| Compound | Symmetry | System | Theory | Remark | Result |
|---|---|---|---|---|---|
| subsurface chlorine occupying an interstitial position in Si-terminated NbSi2(10-12) | - | Cl in its lowest-energy position at depths up to 2.15 Å, 1.0 atoms nm⁻² | rev-vdW-DF2 | a host atom moved far off its site; metastable, as a structure with a displaced host atom lies over 1 eV lower | vertical position of Cl above the clean surface's outermost atoms -2.13 angstrom; closest chlorine–niobium contact distance 2.30 angstrom; closest chlorine–silicon contact distance 2.33 angstrom; Bader net atomic charge Q(Cl) -0.89 e |
| α-Al2O3 | R-3c | La on Al's site next to a vacancy of O, net spin 1 μB at charge +3 and 0 μB at charge +2 | hybrid DFT (HSE06) | such barriers missed their lab check, and real ones can be far lower | classical barrier to hole trapping by the defect in charge state +2, from configuration-coordinate curves 0.25 eV |
| clean (-111)-oriented monoclinic HfO2 surface | - | surface Hf atom (bonded to 6 O, and to N of the adsorbate; 0.9 Å below the adsorbate-free surface's top heavy atom; one of 3 alike) beside the adsorbed product of the step Ta(NMe2)5 → Ta(NMe2)4* + NMe2*, at a coverage of 0.76/nm² | PBEsol ΔSCF on r2SCAN+rVV10 geometries | its lab check passed, but had no case like this; the product may have lower forms; less sure for a transition metal in a compound | Hf 4f7/2 relative binding energy (substrate line set to zero) -0.03 eV |
| Al2Sc | No. 227 | isolated 0.65 nm thick (111) slab, 5-atomic-layer slab, both surfaces Al-terminated, unrelaxed spacing of 1.64 Å to the subsurface Sc layer, T = 300 K, transport along [10-1] | DFT (r2SCAN) | not checked against measurements; very sensitive to the Fermi level | width-normalised Sharvin conductance G_Sh/W 3.69 G₀/nm; area-normalized ballistic conductance 0.437 ×10¹⁵ S/m²; ballistic conductance per unit area relative to bulk 0.803; electrical conductivity normalized to the bulk value for the same constant relaxation time 0.688 |
| SiH2Cl2 adsorbed on the Si-precovered (13.7 nm⁻²), Co/Si-terminated (100) surface of CoSi | - | in-plane cell area 1.17 nm² | optB88-vdW//rev-vdW-DF2 | the same calculation in rev-vdW-DF2 missed its lab check on clean surfaces; an adsorbed state may be short-lived; it may split as it lands; it binds differently on the clean surface | change in E_ads with respect to the pristine surface (positive = less strongly bound) 1.10 eV |
| InGaZnO4 in the amorphous state | - | In atom (neighbours O at 2.02, 2.07, 2.08 and 2.18 Å; nearest metal Ga at 2.98 Å; 1.85 Å from the defect) at an O vacancy with one H 4.1 Å away (charge 0; as H on metal; the missing O was bonded to 2 In, 1 Ga and 1 Zn; the metals nearest to the vacant site are In at 1.9 Å, In at 2.1 Å, Zn at 2.2 Å, Ga at 3.3 Å and Ga at 3.4 Å) | LAK on r2SCAN geometries | not checked against measurements; a learned potential made the glass; it may ionize in a larger cell; the isotropic part lacks core polarization; this form is never the stable one in HSE06 | isotropic ¹¹⁵In HFCC 327 MHz; principal hyperfine parameter A_ii of ¹¹⁵In (smallest in magnitude) 298 MHz; second-strongest principal hyperfine coupling to the indium-115 nucleus 303 MHz; ¹¹⁵In hyperfine interaction along the principal axis of strongest coupling 380 MHz |
| an extra Rh atom in amorphous GeO2 | - | charge 0, mean over cells' lowest sites | r2SCAN+rVV10 on r2SCAN geometries | not checked against measurements; a learned potential made the glass | heat of solution relative to bulk Rh 2.16 eV; E_sol vs. isolated Rh atom -3.63 eV |
| amorphous SiO2 with a monoclinic HfO2(001) overlayer | - | O atom (bonded to 3 Hf at 2.05 to 2.12 Å; 0.3 Å from the defect's centre; 3.1 Å into the monoclinic HfO2 from the interface) at an O vacancy (charge +2; 3.4 Å into the monoclinic HfO2 from the interface) in a stack | HSE06 ΔSCF | atoms' shifts narrowly missed their lab check; one small model of the interface; atoms move off their sites; the defect has rebonded away from its first site | shift in the oxygen 1s binding energy from its average in the interior of the monoclinic HfO2 in the structure without the defect 0.64 eV |
| Si | - | Au substitutional adjacent to a Sb substitutional, charge +1, spin 1/2, about Cs symmetry, nucleus: Si with 3 Si at 2.31 to 2.40 Å and 1 Au at 2.41 Å, 4.02 Å from the atom with the most spin, mean of 2 alike | hybrid DFT (HSE06) | the ground state is unsure | N↑ − N↓ in the atom's Voronoi cell 0.057 electrons; s-projected spin magnetization within the atom's PAW sphere 0.002 electrons; site-projected net spin of p character (PAW sphere) 0.018 electrons; d-orbital spin population in the atom's PAW sphere 0.003 electrons |
| bare GaAs(110) | - | C atom (bonded to H and 2 O) of intact adsorbed HCOOH, coverage 0.74 per nm² | r2SCAN ΔSCF on r2SCAN+rVV10 geometries | not checked against measurements | ΔE_IS(C 1s) relative to C bonded to H and 2 O in gaseous HCOOH 1.60 eV |
| the reaction HCl* → Cl* + H* on Si-terminated PtSi(011) (axes b < a < c) precovered with 10.1 Si per nm² | - | 1.58 nm² cell | optB88-vdW//rev-vdW-DF2 | not checked against measurements | surface reaction energy ΔE, each adsorbate in its own cell -1.62 eV |
| As at the bcc Mo Σ17 (530)[001] symmetric tilt grain boundary | - | solute on the Mo site 1.9 Å away from the interface plane, boundary area of 0.87 nm² per solute atom | DFT (r2SCAN) | this method missed its lab check | segregation energy relative to a substitutional site in bulk Mo (negative = favorable segregation) -0.59 eV |
| H interstitial near the Al2O3–Ge(001) interface | - | 2.2 Å into the Ge from interface 2, the lower (001) face of Ge against Al2O3, bonded to 1 O at charge +1, bonded to 1 Ge at charge -1, Fermi level at the VBM of Ge, against H2 molecules | HISS | one site in one model; not checked against measurements | E_f (q = 0) 1.25 eV; E_f (q = -1) 1.76 eV |
| protonolysis reaction Ga(CH3)3 + CH3CH(CH3)OH → Ga(CH3CH(CH3)O)(CH3)2 + CH4 in the gas phase | - | - | transition-state theory with Eckart tunneling on CCSD(T)//ωB97X-D3(BJ) | the same calculation in ωB97M-V missed its lab check on rates; its basis overbinds saddles with such heavy atoms, so the barrier is probably too low | common logarithm of the high-pressure limiting rate coefficient in cm³ molecule⁻¹ s⁻¹ at 100 °C -19.1; common logarithm of the high-pressure limiting rate coefficient in cm³ molecule⁻¹ s⁻¹ at 200 °C -18.4; common logarithm of the high-pressure limiting rate coefficient in cm³ molecule⁻¹ s⁻¹ at 300 °C -17.8; common logarithm of the high-pressure limiting rate coefficient in cm³ molecule⁻¹ s⁻¹ at 400 °C -17.4 |
| tetragonal BaTiO3 | No. 99 | Mn dopant on a Ba site, μ_i = μ_i(pure element) for every species | hybrid DFT (HSE06) | the perfect host is probably unstable at 0 K; a hybrid suits this metal reservoir poorly; not checked against measurements | ΔH_f (E_F = E_VBM + E_g/2) 2.40 eV; stable charge state q at midgap E_F 1 e; defect formation energy at the valence band maximum (q = +1) 0.73 eV; defect formation energy at the valence band maximum (q = 0) 2.96 eV; defect formation energy at the valence band maximum (q = -1) 6.24 eV |
| HCO adsorbed on (10-15)-oriented Ru precovered with ethylbenzene at 1.8 × 10¹⁴ molecules/cm² | - | 1.69 nm² cell, PhEt: ethylbenzene | RPBE//rev-vdW-DF2 | the same calculation in rev-vdW-DF2 missed its lab check on clean surfaces | formation energy relative to CH4(g), H2O(g) and H2(g) 1.42 eV |
| ScAl | No. 221 | Mn diffusion via vacancies, at a Sc lattice site with a paired Sc vacancy, rich limits bounded by the pure elements or by spontaneously forming vacancies, no competing compounds included | RPBE on r2SCAN geometries | the same calculation in r2SCAN missed its lab check; the whole cell distorts, so it may depend on the cell's size; an upper bound; diffusion in real samples may be far faster | activation energy of diffusion with equilibrium vacancies, Sc-rich 2.37 eV; activation energy of diffusion with equilibrium vacancies, Al-rich 1.50 eV |
| O vacancy with added 2 H near the interface of nitrided SiO2 on the polar faces of 4H-SiC | - | d = 0.6 Å into nitrided a-SiO2, interface 2 (4H-SiC C face, (000-1)) | hybrid DFT (HSE06) | one site in one model; the passivant doesn't stay bonded at the defect | net magnetic moment (spin only) in charge state +2 0.00 μB |
| diffusion of Al along the Σ11 (332)[1-10] symmetric tilt GB in fcc Cu | - | - | DFT (r2SCAN) | this method missed its lab check; may depend on the cell's width | change in diffusion activation energy from bulk to boundary (direction of lowest activation energy) -0.66 eV; Q_gb,min − Q_bulk + E_seg -0.78 eV |
| gaseous Ni(OAc)2 | - | name: bis(acetato)nickel | G0W0@ωB97X-D3(BJ)//ωB97X-D3(BJ) | not checked against measurements; a ground state's spin is unsure | ionisation energy of occupied level 25, counted from the highest, degenerate levels grouped 16.5 eV; ionisation energy of occupied level 26, counted from the highest, degenerate levels grouped 16.7 eV; ionisation energy of occupied level 27, counted from the highest, degenerate levels grouped 16.8 eV; ionisation energy of occupied level 28, counted from the highest, degenerate levels grouped 18.6 eV; ionisation energy of occupied level 29, counted from the highest, degenerate levels grouped 24.4 eV; ionisation energy of occupied level 30, counted from the highest, degenerate levels grouped 30.2 eV |
| CH3* → CH2* + H* reaction on CH3-precovered (7.7 CH3/nm²) CoAl(110) with Al/Co termination | - | in-plane cell area 0.91 nm² | RPBE//rev-vdW-DF2 | - | E_a of the reverse step, with the products adsorbed apart as the reference 0.36 eV; E_TS(covered) − E_TS(clean), both relative to the gas phase 1.21 eV |
| bixbyite In2O3 | Ia-3 | Mg on In's site next to Zn on In's site, charge -1, spin 1/2, on the In site with 6 O at a mean 2.18 Å and the In site with 6 O at a mean 2.19 Å, about C1 symmetry, nucleus: In with 6 O at 2.13 to 2.25 Å, 4.8 Å from the atom with the most spin | r2SCAN on HSE06 geometries | this charge is never the stable one; the sign means little, as η is near 1 | ¹¹⁵In nuclear quadrupole coupling constant 98.1 MHz |
| AlN | - | Sn dopant on an Al site, charge 0, spin 1/2, about Cs symmetry, nucleus: N with 3 Al at 1.89 to 1.91 Å and 1 Sn at 2.10 Å, 2.1 Å from the atom with the most spin | r2SCAN on HSE06 geometries | this charge is never the stable one | quadrupolar coupling constant C_Q for nitrogen-14 1.47 MHz; N↑ − N↓ in the atom's Voronoi cell 0.012 electrons |
| sublimation Co2(C8H17N2)4(s) → Co2(C8H17N2)4(g) (C8H17N2 has SMILES CC[N-]C(C)=NC(C)(C)C) | - | P21/c phase, molecular solid, 4 formula units in each primitive cell | r2SCAN+rVV10//rev-vdW-DF2 | the same calculation in rev-vdW-DF2 missed its lab check on differences between like compounds | static-lattice sublimation energy 196.5 kJ mol⁻¹; Δ_subH at 298 K (approximated by static Δ_subE − 2RT) 191.5 kJ mol⁻¹ |